When a C atom (in C4H13HfO4; bonded to 3 H and O; C-O 1.40 Å; one of 3 alike) of reacted Hf(OMe)4 (turned into C4H13HfO4 (with H from the slab, on O)) on amorphous SiO2 with 2.1 OSiMe3 and 2.1 OH per nm² (coverage 0.69 per nm²) is calculated with PBEsol ΔSCF on r²SCAN+rVV10 geometries (remark: its lab check passed, but had no case like this; one small patch, and a learned potential made the glass; the surface is metastable, as it has a lower form; other products may be lower), the BE(C 1s) relative to E_vac of the surface prior to adsorption (single-line experimental calibration) is 290.54 eV. When a C atom (bonded to 3 H and N; one of 4 alike) of intact adsorbed SiMe2(NMe2)2 on clean hexagonal La2O3(0001) (θ = 0.83 nm⁻²) is calculated with HSE06 ΔSCF on r²SCAN+rVV10 geometries (remark: its lab check passed, but had no case like this; a little less sure, as it converged slowly), the BE(C 1s) relative to E_vac of the surface prior to adsorption (single-line experimental calibration) is 289.77 eV. When a C atom (in C6H5CoO; bonded to O and Co, and to Cu of the surface) of the adsorbed product of the step CoCp(CO)2 → Co(C5H5)(CO)* + CO* on adsorbate-free Cu (111) facet (θ = 1.14 nm⁻²) is calculated with PBEsol ΔSCF on r²SCAN+rVV10 geometries (remark: its lab check passed, but had no case like this; not fully relaxed in its magnetic state; the product may have lower forms), the C 1s BE (vs. EF, one-point calibration to experiment) is 285.82 eV. When a C atom (bonded to 2 H, N and C; one of 3 alike) of intact adsorbed Zr(NEtMe)4 on bare monoclinic ZrO2(-111) (coverage 0.75 per nm²) is calculated with r²SCAN ΔSCF on r²SCAN+rVV10 geometries (remark: its lab check passed, but had no case like this), the BE(C 1s) relative to E_vac of the surface prior to adsorption (single-line experimental calibration) is 290.31 eV. When a C atom (bonded to 2 H, N and C; one of 2 alike) of intact adsorbed SiH3(NEt2) on H/Ru(0001) (1 ML, fcc hollow) (θ = 0.99 nm⁻²) is calculated with r²SCAN ΔSCF on r²SCAN+rVV10 geometries (remark: its lab check passed, but had no case like this), the C 1s BE (vs. EF, one-point calibration to experiment) is 285.56 eV. We ran PBEsol ΔSCF on r²SCAN+rVV10 geometries on a C atom (in C2H5; bonded to 2 H and C, and to Al of the surface) of reacted ZnEt2 (split into C2H5Zn (on F) and C2H5 (on Al)) on AlN(0001) with 75% F coverage relative to the top-layer Al sites (θ = 1.00 nm⁻²) (remark: its lab check passed, but had no case like this; the slab has an unscreened polarization field; the slab's own field lowers the top's lines by roughly 0.55 eV against the substrate's; other products may be lower) and found that its BE(C 1s) relative to E_vac of the surface prior to adsorption (single-line experimental calibration) is 289.06 eV. When a C atom (in CO; bonded to O, and to 3 W of the surface) of reacted COS (split into CO (on W) and S (on W)) on adsorbate-free W (110) facet (θ = 0.88 nm⁻²) is calculated with PBEsol ΔSCF on r²SCAN+rVV10 geometries (remark: its lab check passed, but had no case like this; other products may be lower), the C 1s BE (vs. EF, one-point calibration to experiment) is 284.84 eV. We ran PBEsol ΔSCF on r²SCAN+rVV10 geometries on a surface C atom (bonded to 3 Si, and to C of the adsorbate; 0.1 Å above the adsorbate-free surface's top heavy atom) beside intact adsorbed pyridine on clean 4H-SiC(11-20) surface (θ = 0.93 nm⁻²) and found that its BE(C 1s) relative to E_vac of the surface prior to adsorption (single-line experimental calibration) is 289.33 eV and its carbon 1s core-electron binding energy shift (ΔCEBE) from the same level in the substrate is 1.23 eV. We ran PBEsol ΔSCF on r²SCAN+rVV10 geometries on a C atom (bonded to 3 H and F) of intact adsorbed CH3F on a-HfO2 (6.7 OH/nm²) (θ = 0.84 nm⁻²) (remark: its lab check passed, but had no case like this; one small patch, and a learned potential made the glass; less sure, as electrons probably drifted into a level that the hole pulls down) and found that its BE(C 1s) relative to E_vac of the surface prior to adsorption (single-line experimental calibration) is 292.23 eV. When a C atom (in C2H6N; bonded to 3 H and N; one of 2 alike) of the adsorbed product of the step Ti(NMe2)4 → Ti(NMe2)3* + NMe2* on bare Co(0001) (coverage 1.19 per nm²) is calculated with RPBE ΔSCF on r²SCAN+rVV10 geometries (remark: its lab check passed, but had no case like this; the product may have lower forms), the C 1s BE (vs. EF, one-point calibration to experiment) is 285.07 eV. We ran PBEsol ΔSCF on r²SCAN+rVV10 geometries on a C atom (in C2H5O; bonded to 2 H, O and C) of reacted EtOH (split into C2H5O (on Ta) and H (on Ta)) on bare θ-TaN(0001), ending in Ta (coverage 1.12 per nm²) (remark: its lab check passed, but had no case like this; the surface is metastable, as it has a lower form; other products may be lower) and found that its C 1s BE (vs. EF, one-point calibration to experiment) is 286.45 eV. When a C atom (bonded to N and 3 C) of intact adsorbed Ta(NtBu)(NEt2)3 on a-Al2O3 (7.2 OH/nm²) (θ = 0.45 nm⁻²) is calculated with HSE06 ΔSCF on r²SCAN+rVV10 geometries (remark: its lab check passed, but had no case like this; one small patch, and a learned potential made the glass; the surface is metastable, as it has a lower form; at best metastable, as a reacted form is lower), the BE(C 1s) relative to E_vac of the surface prior to adsorption (single-line experimental calibration) is 290.39 eV.